Compound  Space group  Case  Functional  Result
rutile O$_2$Sn  #136  under biaxial strain of +3.6% in the (110) plane  rigid-ion Morse (force field)  elastic strain energy 44.77 meV per atom; mean in-plane stress σ$_∥$ (positive = tensile) 15.43 GPa
tetragonal BIn$_2$P$_3$  #119  +3% [001] uniaxial strain  DFT-PBEsol  elastic strain energy 6.214 meV per atom; uniaxial stress (tension positive) 3.455 GPa
MgYAuGa  F-43m  +1% uniaxial strain along [110]  r2SCAN+SOC  elastic strain energy 0.539 meV per atom; uniaxial stress (tension positive) 0.845 GPa
rhombohedral BrCsF$_6$  #166  under biaxial strain of +1.5% in the (11-20) plane  SG4  elastic strain energy -0.320 meV per atom; mean in-plane stress σ$_∥$ (positive = tensile) 0.199 GPa
thortveitite (O$_7$Sc$_2$Si$_2$)  -  under biaxial strain of +1.5% in the (100) plane  DFT-r2SCAN  elastic strain energy 4.298 meV per atom; mean in-plane stress σ$_∥$ (positive = tensile) 3.963 GPa
trigonal Hg$_2$Mg$_2$Se$_3$Te  #156  under biaxial strain of -1% in the (0001) plane  AM05  elastic strain energy 1.435 meV per atom; mean in-plane stress σ$_∥$ (positive = tensile) -0.771 GPa
tetragonal Ni$_2$Si$_2$Y  #139  under biaxial strain of +1% in the (110) plane  PET-OMAD-S (machine-learned potential)  elastic strain energy 1.864 meV per atom; mean in-plane stress σ$_∥$ (positive = tensile) 2.057 GPa
rhombohedral Cl$_6$HgNa$_2$Pb  #146  -0.75% [1-100] uniaxial strain  DFT-PBEsol  elastic strain energy 0.088 meV per atom; uniaxial stress (tension positive) -0.142 GPa
wurtzite GaN  P63mc  +2.4% uniaxial strain along [1-100]  PET-OMat-S (machine-learned potential)  elastic strain energy 6.225 meV per atom; uniaxial stress (tension positive) 6.976 GPa
orthorhombic O$_4$Tl$_3$V  #44  +1.5% [100] uniaxial strain  DFT-PBEsol  elastic strain energy 0.636 meV per atom; uniaxial stress (tension positive) 0.701 GPa
tetragonal Al$_3$NP$_2$  #115  +3% [001] uniaxial strain  DFT-r2SCAN  elastic strain energy 4.331 meV per atom; uniaxial stress (tension positive) 2.968 GPa
face-centered cubic Au  -  uniaxial strain ∥ [111]: +1.5%, transverse dimensions constant  PET-OMat-S (machine-learned potential)  elastic strain energy 1.685 meV per atom; uniaxial stress (tension positive) 1.951 GPa
rhombohedral ordered AlP$_{0.8}$Sb$_{0.2}$  #160  under biaxial strain of +1% in the (0001) plane  GFN1-xTB (tight binding)  elastic strain energy 1.995 meV per atom; mean in-plane stress σ$_∥$ (positive = tensile) 1.417 GPa
rhombohedral MoO$_{12}$Y$_6$  #148  +1.5% [11-20] uniaxial strain  DFT-r2SCAN  elastic strain energy 1.540 meV per atom; uniaxial stress (tension positive) 2.405 GPa
rock salt SSr  #225  +0.8% [111] uniaxial strain  DFT-r2SCAN  elastic strain energy 0.345 meV per atom; uniaxial stress (tension positive) 0.570 GPa
tetragonal Mn$_3$Nb$_2$Ti  #123  -0.5% [100] uniaxial strain  SevenNet-l3i5 (machine-learned potential)  elastic strain energy 0.153 meV per atom; uniaxial stress (tension positive) -0.715 GPa
orthorhombic Cd$_2$MgS$_5$Zn$_2$  #44  under biaxial strain of -1% in the (001) plane  PET-OMat-S (machine-learned potential)  elastic strain energy 0.915 meV per atom; mean in-plane stress σ$_∥$ (positive = tensile) -0.639 GPa
trigonal Ge$_2$Sn  #164  under biaxial strain of +1% in the (0001) plane  GFN1-xTB (tight binding)  elastic strain energy 1.766 meV per atom; mean in-plane stress σ$_∥$ (positive = tensile) 1.033 GPa
trigonal ordered InP$_{0.5}$As$_{0.5}$  #156  under biaxial strain of -1.2% in the (0001) plane  DFT-r2SCAN  elastic strain energy 3.353 meV per atom; mean in-plane stress σ$_∥$ (positive = tensile) -1.682 GPa
Nb  Im-3m  +2% biaxial strain in the (001) plane, other dimensions held  GFN1-xTB (tight binding)  elastic strain energy 10.68 meV per atom; mean in-plane stress σ$_∥$ (positive = tensile) 3.903 GPa
orthorhombic Al$_2$As$_3$In  #44  under biaxial strain of -1.2% in the (001) plane  PET-MAD-S 1.6 (machine-learned potential)  elastic strain energy 2.103 meV per atom; mean in-plane stress σ$_∥$ (positive = tensile) -1.151 GPa
wurtzite AsGa  -  (11-20) biaxial strain, ε$_∥$ = -1.5%, ε$_⊥$ = 0  GFN1-xTB (tight binding)  elastic strain energy 4.545 meV per atom; mean in-plane stress σ$_∥$ (positive = tensile) -2.108 GPa
monoclinic CaPZn  #12  +1% [010] uniaxial strain  DFT-r2SCAN  elastic strain energy 0.522 meV per atom; uniaxial stress (tension positive) 0.780 GPa
Sc2InN3  Immm  -0.8% biaxial strain in the (010) plane  PET-MAD-S 1.6 (machine-learned potential)  elastic strain energy 1.734 meV per atom; mean in-plane stress σ$_∥$ (positive = tensile) -3.074 GPa
tetragonal O$_{10}$Sr$_4$Ti$_3$  #139  under biaxial strain of -0.8% in the (110) plane  DFT-PBEsol  elastic strain energy 1.656 meV per atom; mean in-plane stress σ$_∥$ (positive = tensile) -2.703 GPa
trigonal Cl$_6$LiRbSn  #149  under biaxial strain of -0.8% in the (0001) plane  DFT-PBEsol  elastic strain energy 0.321 meV per atom; mean in-plane stress σ$_∥$ (positive = tensile) -0.220 GPa
Cu2SiS3  Cmc21  +2.25% biaxial strain in the (010) plane  DFT-r2SCAN  elastic strain energy 8.760 meV per atom; mean in-plane stress σ$_∥$ (positive = tensile) 3.498 GPa
Mg2ZnCdTe4  Pm  +2.4% biaxial strain in the (001) plane, other dimensions held  DFT-PBEsol  elastic strain energy 9.964 meV per atom; mean in-plane stress σ$_∥$ (positive = tensile) 1.971 GPa
tetragonal Bi$_2$OS$_2$  #129  under biaxial strain of -1.5% in the (110) plane  MACE-MPA-0+D3(BJ) (machine-learned potential)  elastic strain energy 5.102 meV per atom; mean in-plane stress σ$_∥$ (positive = tensile) -2.618 GPa
thortveitite-type O$_7$Si$_2$Y$_2$  -  under biaxial strain of +2% in the (001) plane  MACE-MPA-0 (machine-learned potential)  elastic strain energy 6.217 meV per atom; mean in-plane stress σ$_∥$ (positive = tensile) 3.701 GPa
tetragonal ordered In$_{0.8}$Ga$_{0.2}$P  #82  -1.5% [100] uniaxial strain  DFT-r2SCAN  elastic strain energy 1.308 meV per atom; uniaxial stress (tension positive) -1.122 GPa
tetragonal CuN$_2$P  #122  +1.6% [001] uniaxial strain  DFT-r2SCAN  elastic strain energy 1.637 meV per atom; uniaxial stress (tension positive) 3.633 GPa